Calculated properties

reaction NiCl2* + SiH3* → NiCl* + SiH3Cl* on Ni-terminated δ-Ni2Si(100) (axes b < a < c) | rev-vdW-DF2 (remark: further bonds break past the saddle) | Ni-Cl distance in the transition state (breaking bond): 2.94 Å | Cl-Si distance in the transition state (forming bond): 2.52 Å | magnitude of the transition state's imaginary frequency (rigid slab): 83 cm-1 | net Bader charge on the adsorbate in the transition state: -0.52 e | zero-point correction to the forward barrier: 0.00 eV